First-principles data

compound & theory & result \\
\hline
the reaction Ta(cyclo[CCHCHCHCH])* → Ta* + cyclo[CCHCHCHCH]* on Si-terminated TaSi2(10-12) & rev-vdW-DF2 & r(Ta···C) of the scissile bond in the transition structure 3.27 Å; imaginary frequency of the transition state (magnitude, rigid slab) 80 cm-1; net Bader charge on the adsorbate in the activated complex -0.31 e; zero-point energy contribution to the forward activation barrier -0.06 eV \\
reaction Ta(C$_2$H$_5$)I$_4$* + H* → TaI$_4$* + C$_2$H$_6$* on Al-terminated Al$_3$Ta(110) & rev-vdW-DF2 & r(Ta···C) of the scissile bond in the transition structure 2.55 Å; C···H distance in the TS geometry (bond making) 1.46 Å; imaginary frequency of the transition state (magnitude, rigid slab) 877 cm-1; net Bader charge on the adsorbate in the activated complex -1.84 e; zero-point energy contribution to the forward activation barrier 0.04 eV \\